Computed values

## the reaction H2* + O* → OH* + H* on Mo(110) precovered with 10.7 O per nm², 1.12 nm² cell
rev-vdW-DF2 results
remark: this method missed its lab check on clean surfaces' barriers; the layer rearranges into a lower form than its reference; the layer has a lower arrangement that the search missed; the layer rearranges into a higher form than its reference, and a lower one may exist
reverse activation barrier from the separately adsorbed products: 1.55 eV

## splitting of Ru(PF3)5* into Ru(PF3)4* and PF3* on the (0001) face of ruthenium with preadsorbed oxygen at 7.5 × 10¹⁴ cm⁻², surface cell area 1.59 nm²
r²SCAN+rVV10//rev-vdW-DF2 results
remark: the same calculation in rev-vdW-DF2 missed its lab check on clean surfaces' barriers; an adsorbed state may be short-lived
reverse activation barrier from the separately adsorbed products: 2.78 eV

## the reaction HCl* → Cl* + H* on Rh(111) precovered with 4.0 Cl per nm², 1.01 nm² cell
rev-vdW-DF2 results
remark: this method missed its lab check on clean surfaces' barriers; the saddle is mainly another motion than the bond's breaking
reverse activation barrier from the separately adsorbed products: 1.02 eV